Task: estimate the DFT-HSE06 result for LiAg3TiSe3S in R3m, rhombohedral.
Answer: theoretical VBM–CBM gap 2.16 eV